Simulation summary

When Hf on F-terminated diamond(111) is calculated with r2SCAN with HSE06 band edges (remark: this method failed its lab check), the Schottky barrier Φn is 0.73 eV and the Schottky barrier Φp is 4.57 eV.

We ran r2SCAN+rVV10 with HSE06 band edges on a GaP(100)/SrMoO4(001) heterostructure and found that its barrier height for holes going from GaP to SrMoO4 is 4.26 eV and its barrier height for electrons going from SrMoO4 to GaP is 1.29 eV.

We ran r²SCAN on Cd2SeTe(001) with a Mo3Ga overlayer and found that its interfacial energy per unit area (γ_int) is 1.55 J m⁻².

When ZnO(0001) with a ScGe overlayer is calculated with r²SCAN, the interfacial energy per unit area (γ_int) is -5.19 J m⁻².

When SiGe(100) with an YGe overlayer is calculated with r2SCAN with HSE06 band edges, the Schottky barrier Φn is 0.62 eV and the Schottky barrier Φp is 0.41 eV.

We ran r²SCAN on Ni4B3 on In2AsP(110) and found that its interfacial energy per unit area (γ_int) is 1.34 J m⁻².

When ScAl3N4(010) deposited on WC(11-20) is calculated with r2SCAN+rVV10 (remark: an idealized interface; this method failed its lab check), the inverse interfacial capacitance density at fixed ionic positions is -0.8 m²/F and the frozen-ion interfacial contribution to the equivalent oxide thickness is -0.3 Å.

We ran r²SCAN on InAlP2(001) with a MgEr overlayer and found that its interfacial energy per unit area (γ_int) is -1.98 J m⁻².

When 6H-SiC(000-1) with a Hf2Ga overlayer is calculated with r2SCAN with HSE06 band edges (remark: this method failed its lab check), the Schottky barrier Φn is 0.14 eV and the Schottky barrier Φp is 2.77 eV.

We ran r2SCAN+rVV10 on Rh2P(110) deposited on LaCrO3(100) and found that its minimum distance across the interface d_min is 2.02 Å and its interface dipole potential is 0.45 eV.

When AlB2-type YSi2(10-10) deposited on RuS2(100) is calculated with r2SCAN+rVV10, the minimum distance across the interface d_min is 2.17 Å and the interface dipole potential is 0.19 eV.

When amorphous Al0.7Ba0.3O1.35 on 4H-SiC is calculated with dielectric-dependent PBE0 (remark: a learned potential made the glass), the calculated gate dielectric bandgap is 6.639 eV.